Computed values

Crystal; Symmetry; System; Theory; Remark; Total spin magnetic moment of the cell [μB]
UPS; P4/nmm; neutral P vacancy, 24-atom cell; PBEsol; doubtful; 16.61